tau-boride B<sub>6</sub>Nb<sub>2</sub>Ni<sub>21</sub>, no spin by r²SCAN -> atomic volume 9.8 Å³ per atom
GaN<sub>5</sub>O<sub>14</sub> (space group I-4, no. 82) by HSE -> calculated electronic band gap 3.83 eV
BaS<sub>3</sub>Ta (space group P6<sub>3</sub>/mmc, no. 194) by GGA-PBEsol -> net spin moment 0.00 μ_B/atom
In<sub>5</sub>Pd<sub>2</sub>Sc<sub>4</sub> (space group P2/m, no. 10) by r²SCAN -> heat of formation -0.66 eV per atom
AgNa<sub>15</sub>Rb<sub>8</sub>Sb<sub>8</sub>Se<sub>32</sub> (space group I-4, no. 82) by r²SCAN, without spin-orbit coupling, at 300 K -> electron effective mass for density of states calculations 0.80 m_e, valence-band DOS effective mass 2.98 m_e
Al<sub>2</sub>SSi (space group I-42d, no. 122) by HSE -> calculated smallest direct band-gap energy E<sub>g</sub>,dir 2.14 eV
AgBO<sub>4</sub>Zn<sub>2</sub> (space group P2<sub>1</sub>/c, no. 14) by a learned potential, on slabs that it relaxed and DFT didn't -> average surface energy of the equilibrium crystal shape from slabs relaxed with a machine-learned potential rather than DFT 0.725 J m-2, surface area share of the dominant form in the equilibrium morphology (slabs relaxed by ML potential, not DFT) 46 %, flatness of the Wulff polyhedron based on surface slabs relaxed only with a machine-learned force field 1.05, elongation of the Wulff construction from slabs optimized with a machine learning interatomic potential but not with DFT 1.01, sphericity Ψ of the Wulff construction from slabs optimized with a machine-learned interatomic potential and not with DFT 0.87
AlCr<sub>8</sub>Nb<sub>3</sub> (space group R3m, no. 160) by r²SCAN -> atomic volume 13.5 Å³ per atom
Na2AsS3 (space group C2/m) by HSE -> calculated smallest direct band-gap energy E<sub>g</sub>,dir 3.26 eV, calculated E<sub>g</sub>^SOC 3.07 eV
Cd<sub>4</sub>SSe<sub>3</sub> (space group Pmn2<sub>1</sub>, no. 31) by r²SCAN -> crystal density 5.34 g/cm³, formation energy with respect to competing phases 2 meV per atom, energy of cohesion 2.63 eV per atom
Hf<sub>3</sub>OSc (space group Pm-3m, no. 221) by r²SCAN -> K<sub>0</sub> 126 GPa
IrO<sub>4</sub>Rb<sub>4</sub> (space group C2/m, no. 12) by r²SCAN -> heat of formation -1.34 eV per atom
CoSiV<sub>6</sub>(201) surface (space group Pm-3, no. 200) by r²SCAN -> surface energy per unit area 2.79 J m-2
NiIr3 (space group I4/mmm) by r²SCAN -> net spin moment 0.32 μ_B/atom
B<sub>2</sub>CoMn<sub>2</sub> (space group P4/mbm, no. 127) by r²SCAN -> site magnetic moment (max.) 2.78 μ_B, magnetic polarization J 1.78 T, absolute value of the spin polarization at E<sub>F</sub> 48 %, min(E<sub>non</sub>-FM) − E<sub>FM</sub> 95 meV per magnetic atom
CuSr<sub>3</sub>Zn<sub>3</sub> (space group C2/m, no. 12) by r²SCAN -> net spin moment 0.00 μ_B/atom
GeNiTa(112) surface (space group Pnma, no. 62), no spin by r²SCAN -> surface energy per unit area 2.03 J m-2
Cd<sub>2</sub>MgS<sub>3</sub> (space group Cmc2<sub>1</sub>, no. 36) by HSE -> calculated electronic band gap 2.98 eV
AlNa<sub>3</sub>P<sub>2</sub>(121) surface (space group Ibam, no. 72) by r²SCAN -> surface energy per unit area 0.46 J m-2
Bi<sub>2</sub>O<sub>7</sub>Si<sub>2</sub>(100) surface (space group P2<sub>1</sub>/c, no. 14) by r²SCAN -> surface energy per unit area 0.62 J m-2
Hf<sub>3</sub>Sn(110) surface (space group Cmcm, no. 63) by r²SCAN+rVV10 -> WF 4.22 eV
Se<sub>4</sub>SrY<sub>2</sub> (space group Pnma, no. 62) by HSE -> calculated smallest direct band-gap energy E<sub>g</sub>,dir 2.26 eV, calculated E<sub>g</sub>^SOC 2.18 eV, crystal density 4.96 g/cm³, formation energy with respect to competing phases -20 meV per atom; vs experimental value: density = 5 g/cm³ (CaFe2O4 type, X-ray density)
Ag<sub>2</sub>Al<sub>2</sub>STe<sub>3</sub>(110) surface (space group C2, no. 5) by HSE06, as a correction to r²SCAN+rVV10 -> HSE06 E<sub>vac</sub> − E<sub>VBM</sub> at the most stable surface 5.79 eV, electron affinity (EA) from the HSE06 hybrid functional 3.54 eV
P<sub>15</sub>Pd<sub>48</sub>Si (space group Cm, no. 8) by r²SCAN -> modulus of rigidity 31 GPa, Young modulus 88 GPa